## α-Al₂O₃(0001) slab with a fluorinated surface holding 10.2 F per nm², reaction Al* + en(g) → Al(en)* (en = ethylenediamine) at a top Al atom (originally bonded to 3 F and 3 O), with surface reconstruction, 1.37 nm² surface cell
r2SCAN+rVV10 results
remark: not checked against measurements; a state may be metastable; the surface has many rebuilt forms, and lower ones may exist
ligand uptake energy (negative = exothermic): -3.39 eV